Simulation summary

Q: What does vdW-DF-cx give for Zr2HfO6 (I4/mmm, no. 139) (P = 4.5 GPa)?
A: The computed band gap is 3.37 eV.

Task: estimate the HSE06 result for LiVF3 (P63/mmc, no. 194) (in the LiTaF3 lattice).
Answer: magnetic moment 0.60 μB per atom

Q: What does Stillinger-Weber (force field) give for Cd4S2SeTe (P3m1, no. 156) (ordering with P3m1 symmetry, 30% of pairs unlike)?
A: The volume is 27.6 Å³ per atom.

Q: What does PBE give for NbTi3Si2Ge2 (Pmmm, no. 47)?
A: The density of states within about 0.2 eV of the Fermi level is 0.625 states/eV per atom, the shear modulus (Hill average) is 50.99 GPa and the Young's modulus (Hill average) is 135.2 GPa.